Calculated properties

We ran GGA-PBEsol on the (100) surface of U2Ni2Sn in P4/mbm (6.7 Å film) and found that its magnetic moment is 0.40 μB per atom.